Calculated properties

Q: What does DFT-PBEsol give for Ca4Mg2Te5S [C2/m] (remark: doubtful: the cell and its end members may not have kept one structure)?
A: The energy of mixing from Ca2MgS3 and Ca2MgTe3 in the Immm structure is 29.29 meV/atom.